{"compound": "clean w-ZnO(10-10)", "system": "etch step *OH + *OH → *O + H2O(g) (H2O forming from OH and a neighbouring OH; once the site has reacted with 2 HF), 1.34 nm² cell", "method": "r2SCAN+rVV10", "change in the slab's outward dipole per simulation cell on going from the unreacted surface to the saddle point [e Å]": -0.14, "E_HOMO − E_vac of the slab (after the step, any gaseous product desorbed) [eV]": -5.97, "vacuum-aligned lowest unoccupied level of the product slab, free of gaseous products [eV]": -4.74, "outward dipole difference per cell, μ_final − μ_initial, between the surfaces after and before the step, with any gaseous product desorbed [e Å]": 0.18}
{"compound": "F-terminated Si(100)-(2×1) (one F per dimer atom)", "system": "etch step (*Si)2(*SiF)SnF + F2(g) → (*Si)(*SiF)SnF2 + *SiF (F2 breaking the Sn-Si back bond; Sn in place of the reacting Si atom), 1.18 nm² cell", "method": "r2SCAN+rVV10", "outward dipole difference per cell, μ_final − μ_initial, between the surfaces after and before the step, with any gaseous product desorbed [e Å]": -0.14}
{"compound": "α-cristobalite SiO2(101) with 4.9 single silanols per nm²", "system": "reaction O-SiH2Me* + O → O-SiH2(CH2)* + OH (hydrogen abstraction by a radical; following O-H* + SiH3Me → O-SiH2Me* + H2; the grafted Si is bonded to one O of the surface), 1.63 nm² cell", "method": "r2SCAN+rVV10", "μ_after − μ_before for the surface in this step (per cell, outward component, without any gaseous product) [e Å]": -0.03}
{"compound": "unterminated amorphous InGaZnO4", "system": "reaction AlMe2(OiPr) → AlMe(OiPr)* + Me* (dissociative adsorption), 1.16 nm² cell", "method": "r2SCAN+rVV10", "remark": "one patch of a glass that a learned potential made", "Δμz (outward), adsorbed-product state minus pre-step surface [e Å]": 0.57}
{"compound": "H-terminated Ge(100)-(2×1) (one H per dimer atom)", "system": "etch step (*Ge)2(*GeH)Ge• + C2F6(g) → (*Ge)2(*GeH)GeF + CF3(CF2)(g) (the dangling bond taking F from C2F6), 1.28 nm² cell", "method": "r2SCAN+rVV10", "change in the slab's outward dipole per simulation cell on going from the unreacted surface to the saddle point [e Å]": 0.00, "Hirshfeld charge of the reacting Ge in the TS [e]": 0.10, "Hirshfeld charge of the reacting F in the TS [e]": -0.19, "Hirshfeld charge of the reacting C in the TS [e]": 0.22, "outward dipole difference per cell, μ_final − μ_initial, between the surfaces after and before the step, with any gaseous product desorbed [e Å]": -0.20}
{"compound": "otherwise clean GaP(001)-2×4 with mixed dimers", "system": "reaction Cl* + H* → HCl(g) (recombinative desorption) at the two atoms of one dimer (Ga-Cl and P-H), 2.36 nm² cell", "method": "r2SCAN+rVV10", "μ_after − μ_before for the surface in this step (per cell, outward component, without any gaseous product) [e Å]": 0.42}